Calculated properties

Ba$_{2}$TiVO$_{6}$ in P4/mmm
functional: PBE
magnetization M: 0.10 μB/atom

CeCu₂Ge₂ in No. 139, +2.25% biaxial strain in the (001) plane
functional: PBE
magnetization M: 0.12 μB/atom

TiVCu$_{3}$Cd$_{3}$ in P4mm
functional: MS2
magnetization M: 0.31 μB/atom

Mn$_{2}$AsCl in P4mm, (001)-plane biaxial strain: +2.4%, cell clamped out of plane
functional: rev-vdW-DF2
magnetization M: 0.00 μB/atom